DFT results

We ran r2SCAN+rVV10 on an orthorhombic (Pca2_1) Hf0.5Zr0.5O2(001) ferroelectric capacitor with V(111) electrodes at zero bias (8-cation-layer monodomain ordered-alloy film, abrupt interfaces, body-centered cubic vanadium strained to match, cubic fluorite as the polarization reference) (remark: not checked against measurements; an electrode reconstructed) and found that its out-of-plane electric field in the film (negative if it opposes the polarization) is 1.2 MV/cm.

When a single In_Ni substitutional defect in the first atomic layer of ferromagnetic Ni(100) is calculated with r2SCAN+rVV10 on rescaled rev-vdW-DF2 geometries (remark: the same calculation in rev-vdW-DF2 missed its lab check on pure metals), the substitution energy (In taken from gaseous InH3 minus 3/2 H2, Ni returned to ferromagnetic solid Ni) is -3.56 eV and the segregation energy (from the like site 5.2 Å deep, negative if this site is favored) is -1.90 eV.

We ran DFT-r2SCAN on a Br interstitial in TiAl intermetallic [P4/mmm] (ground-state configuration, 2 Al and 4 Ti around Br, matrix Al forced out of lattice positions) (remark: run without spin, though r2SCAN would give the crystal moments) and found that its Bader charge of Br is -1.32 e and its Bader volume of Br is 20.3 Å³.

We ran harmonic transition-state theory on rev-vdW-DF2 on the surface step Al(CH3)ClI* → AlClI* + CH3* on aluminum/copper-terminated θ-CuAl2(101) (remark: this method missed its lab check on barriers) and found that its log10 of the forward rate constant in s⁻¹ (200 °C) is 6.3, its log10 of the forward rate constant in s⁻¹ (300 °C) is 7.3, its log10 of the forward rate constant in s⁻¹ (400 °C) is 8.1, its log10 of the backward rate constant in s⁻¹ (300 °C, per site at unit coverages) is 8.8 and its log10 of the reaction probability per collision from the gas (300 °C) is 0.0.

When H diffusion in bulk Cu is calculated with DFT-r2SCAN (remark: this method missed its lab check), the energy of the substitutional H above the most stable state of H there is 0.96 eV and the energy of the interstitial H above the most stable state of H there is 0.00 eV.

When the aqueous cleavage of the Ti-O bond of TiF3-OTi(OH)3 (a cluster model of TiO2) by water (3 further explicit waters, in pure water, hydrolysis) is calculated with LC-ωPBE-D3(BJ)/SMD//B3LYP-D4 (remark: this method missed its lab check; the change with temperature is unreliable; the metal has fewer neighbors than in many solids, so may react far more easily than its film; the metal may hold too few waters; ωB97M-V's barriers on metals are below measured ones; forms with a further bridge, which can be much lower, were left out), the log10 of the Eyring rate per bond in s⁻¹ (80 °C, in pure water) is 5.7 and the log10 of the Eyring rate per bond in s⁻¹ (160 °C, in pure water) is 7.0.

When a Rh-for-B substitution in zinc-blende BP [F-43m] is calculated with DFT-HSE06, the lowest stable charge is -1 e.

When an O atom (bonded to 2 In and 2 Zn; 3.14 Å from the defect) at an O vacancy (charge 0; the missing O was bonded to 1 In and 3 Zn; nearest metals Zn at 1.5 Å, Zn at 1.6 Å, Zn at 1.6 Å, In at 2.4 Å and Zn at 3.6 Å) in In-Ga-Zn oxide (amorphous, 1:1:4 metal atomic ratio) is calculated with DFT-r2SCAN (remark: not checked against measurements; a learned potential made the glass; with the core hole its sign may differ), the initial-state O 1s binding-energy shift (relative to its element's mean in the defect-free film) is -0.12 eV and the initial-state O 1s binding-energy shift (relative to the same atom without the defect) is 0.03 eV.

When a Zn atom (neighbours O at 1.95, 1.98 and 2.04 Å; H at 1.67 Å; nearest metal Zn at 2.71 Å; 1.67 Å from the defect) at an O vacancy holding one H (charge -1; as H on metal; the missing O was bonded to 4 Zn; nearest metals Zn at 1.6 Å, Zn at 1.6 Å, Zn at 1.8 Å, Zn at 2.1 Å and Zn at 3.3 Å) in amorphous In-Zn mixed oxide with a molar In-to-Zn ratio of 1:2 is calculated with HSE06 on r2SCAN geometries (remark: such values missed their lab check; a learned potential made the glass; it may ionize in a larger cell; metals trap two of the electrons, and in HSE06 such forms are almost never as stable as charge +1), the quadrupole coupling C_Q of ⁶⁷Zn is 22.0 MHz and the field-gradient asymmetry η is 0.75.

We ran RPBE//rev-vdW-DF2 on the reaction MoH2Cp2* + O* → MoH2(Cp)* + cyclo[CH(O)CHCHCHCH]* on Mo(110) precovered with 6.8 O per nm² (supercell area of 1.75 nm²) (remark: an adsorbate's ring lies on the surface, and has nearly left its metal; the barrier may be far too high, as the path may not begin at the reactant's lowest pose; the barrier may be too low, as DFT didn't follow the whole path; DFT didn't follow the whole path) and found that its activation barrier from the separately adsorbed reactants is 1.77 eV.

When the reaction Hf(OCH3)2* + F* + Si(CH3)3(OCH3)(g) → Hf(OCH3)3* + SiF(CH3)3(g) at a top Hf atom (originally bonded to 6 F) on HfF4(-111) (1.78 nm² cell) is calculated with HSE06-D3(BJ)//r2SCAN+rVV10 (remark: not checked against measurements; a state may be metastable), the reaction energy of the ligand's uptake is -0.28 eV.

When a bilayer of HfSSe (Se-Hf-S from the bottom) on SnS2 with its upper layer shifted 5/12 of the cell's long diagonal from AbC CaB stacking (sites lettered from the bottom, anions in capitals, strained to a common lattice, AbC AbC is at 1/3) is calculated with r2SCAN+rVV10 (remark: not checked against measurements), the energy relative to AbC AbC stacking is 10.50 meV per unit cell, the interlayer spacing between the facing atomic planes is 3.157 Å and the electrostatic potential step (vacuum above minus below) is 51.9 mV.